Simulation summary

Formula; System; Theory; Remark; Energy change of the surface reaction, each species adsorbed on its own [eV]
SiHF2(a) → SiF2(a) + H(a) on the Mo(111) facet; -; RPBE//rev-vdW-DF2; not checked against measurements; -0.12
reaction Ru(C6H6)(chd)* + O* → Ru(cyclo[CCHCHCHCHCH])(chd)* + OH* on Ru(0001); chd: 1,3-cyclohexadiene; RPBE//rev-vdW-DF2; this method puts whole depositions too far uphill; -1.08